DFT results

- B2Co3Ta [No. 191]: RPA@PBEsol (remark: doubtful: it includes the strain energy of another functional's geometry) formation energy per atom -0.32 eV per atom
- Sc2FeAl4Ge2 [I4/mmm]: LDA (remark: doubtful: it includes the strain energy of another functional's geometry) formation energy per atom -0.62 eV per atom
- Hg2Mg3S4Se [No. 119]: HSE06 formation energy per atom -0.98 eV per atom
- CaCo2Sn2 [No. 139]: HSE06 formation energy per atom 0.05 eV per atom
- Au2Bi2In [No. 11]: TM (remark: doubtful: it includes the strain energy of another functional's geometry) formation energy per atom -0.01 eV per atom
- C4Cu4Lu3Y [No. 65]: GAM (remark: doubtful: it includes the strain energy of another functional's geometry) formation energy per atom 0.36 eV per atom
- CuW8 [I4/mmm]: MACE-MPA-0 (machine-learned potential) formation energy per atom 0.17 eV per atom
- As3PSi4Ta2V2 [No. 107]: r2SCAN+SOC formation energy per atom -0.50 eV per atom
- Al6BP7 [No. 160]: PET-OMat-S (machine-learned potential) formation energy per atom -0.47 eV per atom
- Ni5PdIn2 [I4/mmm]: HSE06 (remark: doubtful) formation energy per atom -0.19 eV per atom
- ordered Sn3.5Ge2.5Pb [No. 8]: N12 (remark: doubtful: it includes the strain energy of another functional's geometry) formation energy per atom 0.12 eV per atom
- CaO6PbSn2 [No. 225]: PBEsol formation energy per atom -1.82 eV per atom